First-principles data

a Si vacancy near the interface of SiO2 on Si0.75Ge0.25(110) strained to Si, 2.9 Å into the Si0.75Ge0.25 from interface 1, at a site bonded to 2 Ge + 2 Si | HISS (remark: one site in one model; a metastable level in HSE06; includes a wider rearrangement of the stack; the carrier is trapped on other atoms nearby; its rebonding leaves an atom further out short of a bond; not converged with the cell's size; the same calculation in HSE06 missed its lab check) | thermodynamic charge-state transition energy (0/-1) from the valence band top of Si0.75Ge0.25 0.95 eV
near-interfacial O_i defect in a heterostructure of HfO2/SiO2 on Si0.75Ge0.25(001) epitaxially strained to Si, 0.0 Å into the Si0.75Ge0.25 from interface 1, the upper (001) face of Si0.75Ge0.25 against SiO2, bonded to 2 Si at charge 0, bonded to 2 Si at charge -2 | hybrid DFT (HSE06) (remark: one site in one model; one charge is only metastable; its rebonding leaves an atom further out short of a bond; the defect moves or rebonds away from this site; not converged with the cell's size; this method missed its lab check) | thermodynamic charge-state transition energy (0/-2) from the valence band top of Si0.75Ge0.25 2.01 eV | trap level (0/-2) below EC of Si0.75Ge0.25 -1.10 eV | thermodynamic transition level ε(0/-2) relative to the valence band maximum of amorphous SiO2 6.23 eV | (0/-2) charge transition level below the CBM of amorphous SiO2 1.24 eV | thermodynamic transition level ε(0/-2) relative to the valence band maximum of amorphous HfO2 5.47 eV | (0/-2) charge transition level below the CBM of amorphous HfO2 0.09 eV
a Si vacancy near the interface of pseudomorphic Si0.75Ge0.25 on Si(001), 3.4 Å into the Si from interface 1 | TASK (remark: one site in one model; one charge is only metastable; a nearby site is lower; a lower state of another sort isn't counted; the same calculation in HSE06 missed its lab check) | thermodynamic charge-state transition energy (+1/0) from the valence band top of Si0.75Ge0.25 -0.24 eV